Q: What does DFT (r2SCAN) give for Y11Mg9Ag4 (Cmmm)?
A: The enthalpy of formation is -0.18 eV/atom.

Task: estimate the r²SCAN+U result for Cu8 O23 Sr16 (P-1).
Answer: enthalpy of formation -2.37 eV/atom

Q: What does r²SCAN+rVV10 give for C12H10ClF3O3 (P-1)?
A: The enthalpy of formation is -0.46 eV/atom.

Q: What does DFT (r2SCAN) give for Ba2 Cs1 H11 Mn2 (I4/mmm)?
A: The enthalpy of formation is -0.32 eV/atom.

Task: estimate the DFT (r2SCAN) result for Mg2 Sn4 Sr3 (C2/m).
Answer: enthalpy of formation -0.63 eV/atom

Task: estimate the DFT (r2SCAN) result for Sn1 Zr3 (Pmmn).
Answer: enthalpy of formation -0.38 eV/atom

Q: What does r²SCAN+rVV10 give for Cu1 La6 Sb2 (P-62m)?
A: The enthalpy of formation is -0.73 eV/atom.

Task: estimate the DFT (r2SCAN) result for Ge1 Si1 Ti1 (C2/c).
Answer: enthalpy of formation -0.43 eV/atom

Task: estimate the DFT (r2SCAN) result for Ca2 F9 Li1 Rb3 (P-3m1).
Answer: enthalpy of formation -3.25 eV/atom

Q: What does DFT (r2SCAN) give for C1 La3 Pb1 (Pm-3m)?
A: The enthalpy of formation is -0.58 eV/atom.

Q: What does r²SCAN+U give for Ce6NbO12 (R-3)?
A: The enthalpy of formation is -3.74 eV/atom.

Task: estimate the DFT (r2SCAN) result for In1 Ta1 Ti4 (C2/m).
Answer: enthalpy of formation -0.08 eV/atom

Task: estimate the r²SCAN+U result for Cs3PuO4(OH)2·H2O (P2_1/c).
Answer: enthalpy of formation -1.82 eV/atom

Task: estimate the r²SCAN+rVV10 result for Ag2 Cl9 Pd1 Rb3 (P-3m1).
Answer: enthalpy of formation -1.40 eV/atom

Task: estimate the DFT (r2SCAN) result for Li2 N4 Pu1 Sr2 (C2/m).
Answer: enthalpy of formation -0.87 eV/atom

Task: estimate the DFT (r2SCAN) result for SrCo2In5 (Immm).
Answer: enthalpy of formation -0.12 eV/atom

Q: What does DFT (r2SCAN) give for Al2 Hf1 Ir2 Mn2 Ta1 (P-4m2)?
A: The enthalpy of formation is -0.62 eV/atom.

Q: What does DFT (r2SCAN) give for Fe1 Sc4 Se1 (Pnma)?
A: The enthalpy of formation is -0.58 eV/atom.

Task: estimate the DFT (r2SCAN) result for CuAuO2 (R-3m).
Answer: enthalpy of formation -0.49 eV/atom

Q: What does DFT (r2SCAN) give for Al1 Ca2 Pd4 Si3 (P-4m2)?
A: The enthalpy of formation is -0.80 eV/atom.

Q: What does DFT (r2SCAN) give for Al1 Mo6 V2 (C2/m)?
A: The enthalpy of formation is -0.10 eV/atom.

Q: What does DFT (r2SCAN) give for Ag1 B1 F2 O1 (P2_1/c)?
A: The enthalpy of formation is -2.19 eV/atom.

Q: What does DFT (r2SCAN) give for Ag2Zn3Al (C2/c)?
A: The enthalpy of formation is 0.00 eV/atom.

Q: What does r²SCAN+rVV10 give for As4 La3 Y1 (Cmmm)?
A: The enthalpy of formation is -1.82 eV/atom.